First-principles data

Q: What does optPBE-vdW give for a neutral Si-on-N antisite defect (next to 1 Ge) in Sn₃GeSi₂N₈ (R3m, no. 160) (28-atom cell, chemical potentials of the pure elements)?
A: The defect formation energy is 6.42 eV.

Task: estimate the r2SCAN+SOC result for a neutral Ir vacancy (site 3 of 3) in Ir₃Rh (C2/m, no. 12) (32-atom simulation cell, Ir-rich chemical potentials) (remark: doubtful: it includes the strain energy of another functional's geometry).
Answer: defect formation energy 1.84 eV

Q: What does r²SCAN give for a neutral Hg vacancy (next to 4 Se) in CdHg3Se2Te2 (R3m) (32-atom cell, from the pure elements)?
A: The defect formation energy is 1.78 eV.

Task: estimate the r²SCAN result for a neutral Pd vacancy (next to 8 Pd and 4 Zr) in ZrPd₆Ga (P4/mmm, no. 123) (32-atom cell, chemical potentials of the pure elements).
Answer: defect formation energy 1.99 eV

Task: estimate the r2SCAN+rVV10 result for a neutral N vacancy (site 2 of 2) in molybdenum nitride trichloride (P1̄, no. 2) (40-atom cell, chemical potentials of the pure elements).
Answer: defect formation energy 0.82 eV

Q: What does BEEF-vdW give for a neutral S vacancy (site 2 of 2) in Zn7S2Te5 (R3m) (42-atom cell, from the pure elements) (remark: doubtful: it includes the strain energy of another functional's geometry)?
A: The defect formation energy is 3.03 eV.

Task: estimate the HSE result for a neutral Pd vacancy in PdAu3 (Pmm2) (32-atom cell, Au-rich) (remark: doubtful: it includes the strain energy of another functional's geometry).
Answer: defect formation energy 0.74 eV

Task: estimate the r2SCAN+rVV10 result for a neutral Se vacancy (next to 1 Sn and 2 Ti) in TiSn₂PtSe₈ (P2/m, no. 10) (24-atom cell, chemical potentials of the pure elements).
Answer: defect formation energy 1.64 eV

Task: estimate the HSE result for a neutral In interstitial in In9Sn2Bi (P4/mmm) (24-atom cell, from the pure elements) (remark: doubtful: it includes the strain energy of another functional's geometry).
Answer: defect formation energy 1.28 eV

Task: estimate the MACE-MPA-0 (machine-learned potential) result for a neutral Pd vacancy in HfPd₂In (P4/mmm, no. 123) (32-atom cell, chemical potentials of the pure elements).
Answer: defect formation energy 1.76 eV

Q: What does r2SCAN+D3(BJ) give for neutral interstitial Cu in CuN₃C₃H₄Cl (P1̄, no. 2) (24-atom cell, chemical potentials of the pure elements)?
A: The defect formation energy is 2.79 eV.

Task: estimate the LDA result for neutral interstitial F in MgV₂O₂F₆ (C2, no. 5) (33-atom cell, chemical potentials of the pure elements) (remark: doubtful: it includes the strain energy of another functional's geometry).
Answer: defect formation energy -3.72 eV

Task: estimate the HSE result for a neutral O vacancy in SrAgO₂ (P4/mmm, no. 123) (32-atom cell, chemical potentials of the pure elements) (remark: doubtful: it includes the strain energy of another functional's geometry).
Answer: defect formation energy 1.08 eV

Task: estimate the PET-MAD-S 1.6 (machine-learned potential) result for a neutral P vacancy (site 2 of 3) in La₆P₅S (C2/m, no. 12) (36-atom cell, chemical potentials of the pure elements).
Answer: defect formation energy 3.96 eV

Task: estimate the r²SCAN result for a neutral Cd vacancy (site 1 of 3) in Cd₆SSe₂Te₃ (P4̄m2, no. 115) (24-atom cell, chemical potentials of the pure elements) (remark: doubtful: the cell, or its vacuum, may be too small for this result).
Answer: defect formation energy 2.66 eV

Task: estimate the r2SCAN+rVV10 result for a neutral Sc vacancy (next to 3 P and 3 S) in Sc₈P₃S₄ (C2/m, no. 12) (30-atom cell, chemical potentials of the pure elements) (remark: doubtful: it includes the strain energy of another functional's geometry).
Answer: defect formation energy 3.30 eV

Q: What does GGA-PBEsol give for a neutral Cu vacancy (site 5 of 7) in Cu14ZnSn (Amm2) (48-atom cell, from the pure elements)?
A: The defect formation energy is 1.38 eV.

Q: What does r²SCAN give for a neutral Hf-on-Ta antisite defect (site 2 of 3) in HfTa₅C₆ (P4/mmm, no. 123) (48-atom cell, chemical potentials of the pure elements) (remark: doubtful)?
A: The defect formation energy is -0.92 eV.

Q: What does HSE give for a neutral B interstitial in MgPt₅Ag₂ (C2/m, no. 12) (32-atom cell, chemical potentials of the pure elements) (remark: doubtful: it includes the strain energy of another functional's geometry)?
A: The defect formation energy is -1.03 eV.

Q: What does optB88-vdW give for a neutral Sn-on-Se antisite defect (site 3 of 5) in HfSn₃S₃Se₅ (P3m1, no. 156) (36-atom cell, chemical potentials of the pure elements) (remark: doubtful: it includes the strain energy of another functional's geometry)?
A: The defect formation energy is 0.29 eV.

Task: estimate the HSE result for a neutral Au vacancy in sodium aurate (Cmcm, no. 63) (48-atom cell, chemical potentials of the pure elements) (remark: doubtful: it includes the strain energy of another functional's geometry).
Answer: defect formation energy 4.16 eV

Q: What does GGA-PBEsol give for a neutral Rh vacancy (14-fold site) in HfRh3Ge2 (P63/mmc) (36-atom cell, from the pure elements)?
A: The defect formation energy is 2.06 eV.

Q: What does HSE give for a neutral Sc vacancy in ScAsS (P4/nmm, no. 129) (48-atom cell, chemical potentials of the pure elements) (remark: doubtful: it includes the strain energy of another functional's geometry)?
A: The defect formation energy is 6.68 eV.

Q: What does r2SCAN+SOC give for a neutral Pd-on-Ta antisite defect in TaPdZn₂ (P4/mmm, no. 123) (32-atom cell, chemical potentials of the pure elements)?
A: The defect formation energy is -0.30 eV.